DFT results

* I (Immm), r2SCAN structure, axes a < b < c: r2SCAN+SOC + Boltzmann transport with a constant mean free path (remark: the same calculation in r2SCAN missed its lab check; without dispersion, so weakly bound layers or chains may lie too far apart; the lattice has imaginary phonons at 295 K in one or more functionals; a component's sign depends on the scattering that is assumed; so anisotropic that a polycrystal's value can lie far from the mean; numerically unsure, as it hardly conducts in one direction) ordinary Hall coefficient R_0 at 295 K in a weak field parallel to a (negative for electron-like carriers) 10.4 ×10⁻¹⁰ m³/C, ordinary low-field Hall coefficient R_H for B ∥ b at 295 K (negative for electrons) 0.126 ×10⁻¹⁰ m³/C, ordinary part of the weak-field Hall coefficient at 295 K for H//c (R_H < 0 if electron-like) 2.43 ×10⁻¹⁰ m³/C, ordinary ⟨R_H⟩ (295 K, B → 0, orientation average) 4.32 ×10⁻¹⁰ m³/C
* a free-standing (110) film of 8 cation layers cut from polar orthorhombic (Pca21) HfO2, polar axis c, with 1 NH3 taken up on each face per 36 Å² cell: r2SCAN+rVV10 (remark: not checked against measurements; sensitive to the arrangement of H) size of the vacuum-level shift from one face to the other 0.01 eV, ΔIP vs. bare film (bulk VBM reference, mean of both surfaces) 0.09 eV
* gas-phase dissociative electron attachment e⁻ + GaMe2(OiPr) → GaMe(OiPr)⁻ + CH3: ωB97M-V//ωB97X-D3(BJ) (remark: not checked against measurements) thermochemical threshold at 0 K 1.68 eV
* bare Mo(110), ordered monolayer of the phosphonic acid C2H7O3P (R-PO(OH)2 → RPO3H* + ½ H2, R = ethyl), 3.58 molecules per nm², 1 per cell: BEEF-vdW on rev-vdW-DF2 geometries (remark: this kind of calculation missed its lab check; such changes were mostly too negative) Φ_coated − Φ_uncoated -1.98 eV
* reaction Ru(EtCp)(dmpd)* → Ru(cyclo[C(CHCH3)CHCHCHCH])(dmpd)* + H* on Ru(0001) precovered with 10.1 H per nm², 1.59 nm² cell, dmpd: 2,4-dimethylpentadienyl: harmonic transition-state theory on RPBE//rev-vdW-DF2 (remark: the search may have missed a lower arrangement of the layer; may be too fast, as any rise to the separated fragments isn't counted; the reactant is unbound in this method, so this means little) log10(k_1/s⁻¹), forward step, T = 200 °C 2.2, log10(k_1/s⁻¹), forward step, T = 300 °C 4.0, log10(k_1/s⁻¹), forward step, T = 400 °C 5.3
* amorphous form of Ga2O3, O atom (bonded to 3 Ga; 3.41 Å from the defect) at interstitial H (charge -1; as a hydroxyl; nearest metals Ga at 2.4 Å, Ga at 2.5 Å, Ga at 2.5 Å, Ga at 2.6 Å and Ga at 2.9 Å): r²SCAN (remark: such values missed their lab check; a learned potential made the glass; metals trap two of the electrons, and in HSE06 such forms are almost never as stable as charge +1) ¹⁷O quadrupolar coupling constant C_Q 6.09 MHz, EFG asymmetry parameter η 0.52
* CH3CCH on Ru/Si-terminated RuSi(110) (CsCl prototype): detailed balance with unit sticking on rev-vdW-DF2 (remark: this method missed its lab check on binding energies) desorption rate constant at 200 °C, log10(k/s⁻¹) -0.7, desorption rate constant at 300 °C, log10(k/s⁻¹) 2.5, desorption rate constant at 400 °C, log10(k/s⁻¹) 4.7
* amorphous InGaZnO4 with a low mass density of 4.75 g cm⁻³, O atom (neighbours Ga at 1.80 Å (which has 4 O), Ga at 1.84 Å (4 O), Zn at 2.03 Å (4 O)), quenched structure 6, no defects: r2SCAN ΔSCF (remark: not checked against measurements; a learned potential made the glass) O 1s BE shift vs. mean O BE of the defect-free film 0.13 eV
* H-covered 4H-SiC(0001), band of the bend of SiH bonded to three C (2 modes per cell) at the reacting site before the step SiH3(g) + H* → SiH4(g) (at a surface Si atom), 1.0 nm² cell: r2SCAN+rVV10 (remark: less sure, as it couples to atoms that were held) intensity-weighted average harmonic wavenumber 789 1/cm, harmonic frequency ω of the deuterated analog (D for H) 593 1/cm
* N-terminated rock-salt TaN(111) / C11b MoSi2(110) junction, stacking from bottom to top, 7:3 coincidence cell, strain ≤ 2.6%, close-packed rows rotated by 19° from one crystal to the next: r²SCAN (remark: an idealized interface) net Bader charge on the lower TaN per unit interface area -6.0 e/nm², net areal Bader charge of the upper MoSi2 layer 6.0 e/nm²
* single Li atom on freestanding 1H-WS2 monolayer with one S vacancy in the top S layer, at its adsorption site for approach from above: r2SCAN+rVV10 (remark: this method missed its lab check) z (mid-plane of the sheet = 0) 2.39 angstrom
* C-type scandium(III) oxide, copper interstitial migration, path: the lowest for long-range travel, charge +1: r²SCAN (remark: not checked against measurements) E_mig 0.17 eV
* a-InGaZnO (In:Ga:Zn = 2:1:3), O atom (neighbours Zn at 1.95 Å (which has 4 O), Zn at 2.01 Å (4 O), Zn at 2.08 Å (4 O), Ga at 2.10 Å (4 O); 2.51 Å from the defect) at an O vacancy (charge +1; the missing O was bonded to 2 In, 1 Ga and 1 Zn; nearest metals Ga at 1.8 Å, In at 2.3 Å, In at 2.4 Å, Zn at 2.5 Å and Ga at 3.2 Å): r²SCAN (remark: not checked against measurements; a learned potential made the glass; it may ionize in a larger cell; this form is never the stable one in HSE06) ¹⁷O Fermi contact term -55.1 MHz, ¹⁷O hyperfine principal value (smallest in magnitude) -49.1 MHz, ¹⁷O hyperfine coupling A_yy (intermediate-magnitude principal value) -49.5 MHz, ¹⁷O hyperfine coupling A_zz (largest-magnitude principal value) -66.8 MHz
* amorphous In-Ga mixed oxide with a molar In-to-Ga ratio of 1:2, O atom (bonded to 3 In and 1 Ga at 1.94 to 2.27 Å), quenched structure 2, no defects: LAK on r2SCAN geometries (remark: such values missed their lab check; a learned potential made the glass) ¹⁷O quadrupolar coupling constant C_Q -2.13 MHz
* amorphous Al2O3 network, reaction Al-O + HCl → Al-Cl + H-O of one molecule with one Al-O bond, lowest value found among bonds of this type: r2SCAN+rVV10 (remark: this method missed its lab check on reaction energies; a learned potential made the glass; the search is unsure in glasses with a metal; the attacked bond doesn't fully break) reaction energy relative to the gas-phase molecule and the pristine glass (negative = exothermic) -0.48 eV
* gaseous Ti(NCO)4⁺, doublet, cation of: tetrakis(isocyanato)titanium: ωB97X-D3(BJ) zero-point vibrational energy 1.428 eV
* silicon (No. 227), Si primary knock-on atom (PKA), PKA coordinated by 4 Si, 144-atom supercell, 0 K, recoil direction [0.83 -0.98 -1], 5° from the direction to a bonded neighbor, impact parameter 0.2 Å with the Si atom 2.4 Å ahead, single trajectory, PKA energy 14.3 eV: r2SCAN molecular dynamics PKA displacement magnitude Δr(t = 37.89 fs) 0.62 angstrom, PKA displacement magnitude Δr(t = 56.49 fs) 0.29 angstrom, PKA displacement magnitude Δr(t = 82.35 fs) 0.14 angstrom
* gas-phase bond fission of MoF2Cl yielding MoFCl + F: r2SCAN-D4//ωB97X-D3(BJ) (remark: not checked against measurements) bond strength (BDE, 0 K) 5.39 eV
* gas-phase dissociative ionization e⁻ + n-C3F7I → CF3CFCF2I⁺ (rearranged) + F + 2 e⁻, parent molecule: heptafluoro-1-iodopropane: r2SCAN-D4//ωB97X-D3(BJ) thermochemical threshold at 0 K 13.07 eV
* surface reaction SiClCH3(a) → CH3(a) + SiCl(a) on ZrSi2(021) terminated by Si (cell with c < a < b): rev-vdW-DF2 C–Si distance in the transition state, breaking bond 2.25 angstrom, absolute value of the transition-state imaginary frequency, frozen slab 211 1/cm, net Bader charge of the adsorbate at the transition state -0.54 e, zero-point energy correction to the forward activation energy -0.04 eV
* inward S diffusion at Rh(111), θ_S = 1.8 atoms/nm², lowest surface minimum → lowest subsurface minimum ≤ 2.15 Å deep: r2SCAN+rVV10 on rescaled rev-vdW-DF2 geometries (remark: not checked against measurements; the slab may have a lower magnetic state; the saddle leads to a state with a displaced host atom) overall energy barrier without zero-point correction 2.69 eV
* gaseous SnF3(OH), name: trifluoro(hydroxo)tin: binary-encounter-Bethe (BEB) theory on Hartree-Fock orbitals with an ωB97M-V threshold (remark: not checked against measurements) peak value of the total electron ionisation cross-section Q_ion 7.07 Å², electron energy at the peak of the ionisation cross section 111 eV
* gaseous RhCp(CO), name: carbonyl(cyclopentadienyl)rhodium: r2SCAN-D4//ωB97X-D3(BJ) (remark: a ground state's spin is unsure) singlet–triplet electronic energy gap (E_T − E_S) -0.03 eV
* gas-phase oxidative addition Rh(C2H4)Cp + CH3OH → RhH(C2H4)(CH3O)Cp: ωB97M-V//ωB97X-D3(BJ) (remark: this method missed its lab check on activation energies) activation enthalpy ΔH‡ at 298 K for the singlet pathway from isolated reactants 24.4 kJ/mol